{"compound": "Ti3NbCu2", "space_group": "P4/mmm", "method": "PET-OMat-S (machine-learned potential)", "formation energy per atom [eV per atom]": -0.03}
{"compound": "TlAlPAs", "space_group": "Cm", "method": "LDA", "formation energy per atom [eV per atom]": -0.17}
{"compound": "TaIrAl", "space_group": "I4mm", "method": "SOGGA", "formation energy per atom [eV per atom]": -0.60}
{"compound": "Ca2VO4", "space_group": "I4/mmm", "method": "RPA@r2SCAN", "formation energy per atom [eV per atom]": -2.99}
{"compound": "TiVGe", "space_group": "Ima2", "method": "HSE06", "remark": "doubtful: it includes the strain energy of another functional's geometry", "formation energy per atom [eV per atom]": -0.42}
{"compound": "Sr2Mn3As2O2", "space_group": "I-4m2", "method": "vdW-DF", "remark": "doubtful: it includes the strain energy of another functional's geometry", "formation energy per atom [eV per atom]": -1.55}
{"compound": "Ag2GeO3", "space_group": "P212121", "method": "PBEsol", "formation energy per atom [eV per atom]": -0.85}
{"compound": "chalcopyrite CuGaS₂", "method": "MACE-MPA-0 (machine-learned potential)", "formation energy per atom [eV per atom]": -0.59}
{"compound": "CaMg₂Se₃", "space_group": "Immm", "method": "PET-OMAD-S (machine-learned potential)", "formation energy per atom [eV per atom]": -1.50}
{"compound": "PtCd₅", "space_group": "P6̄2m", "method": "r²SCAN", "formation energy per atom [eV per atom]": -0.16}
{"compound": "AlGaTe₃", "space_group": "Cc", "method": "PBEsol", "formation energy per atom [eV per atom]": -0.31}
{"compound": "La₃P₂S", "space_group": "P3̄m1", "method": "MACE-MPA-0 (machine-learned potential)", "formation energy per atom [eV per atom]": -1.84}
{"compound": "Pb5SSe3Te", "space_group": "I4mm", "method": "PET-OMAD-S (machine-learned potential)", "formation energy per atom [eV per atom]": -0.48}
{"compound": "AlPOTe₂Se", "space_group": "P1", "method": "mBEEF", "formation energy per atom [eV per atom]": -0.80}
{"compound": "KAlSe2", "space_group": "C2", "method": "r²SCAN", "formation energy per atom [eV per atom]": -1.30}
{"compound": "AlGaAsSb", "space_group": "Cc", "method": "WC", "remark": "doubtful: it includes the strain energy of another functional's geometry", "formation energy per atom [eV per atom]": -0.24}
{"compound": "InGeI2Br", "space_group": "Cm", "method": "PBEsol", "formation energy per atom [eV per atom]": -0.59}
{"compound": "Ga₂SiO₅", "space_group": "Pnnm", "method": "SevenNet-0 (machine-learned potential)", "formation energy per atom [eV per atom]": -2.23}
{"compound": "In4Ga3Sb3As4", "space_group": "R3m", "method": "vdW-DF-C09", "remark": "doubtful: it includes the strain energy of another functional's geometry", "formation energy per atom [eV per atom]": -0.12}
{"compound": "LaAuS₂", "space_group": "Pmma", "method": "N12", "formation energy per atom [eV per atom]": -1.24}
{"compound": "WNi₂Au", "space_group": "P4/mmm", "method": "LDA", "formation energy per atom [eV per atom]": -0.01}
{"compound": "In₂Sc₂AlN₅", "space_group": "R3m", "method": "HSE06", "formation energy per atom [eV per atom]": -0.91}
{"compound": "Co2CuAl3", "space_group": "Cmmm", "method": "mBEEF", "formation energy per atom [eV per atom]": -0.54}
{"compound": "ordered BaSn₀.₅Ge₀.₅", "space_group": "Amm2", "method": "HSE06", "formation energy per atom [eV per atom]": -0.71}